DFT results

| formula | space group | theory | remark | ω_max(Γ) [cm-1] |
|---|---|---|---|---|
| orthorhombic H1 I1 Li2 O1 | Pnma, orthorhombic | DFT (PBEsol) | without LO-TO splitting | 3504 |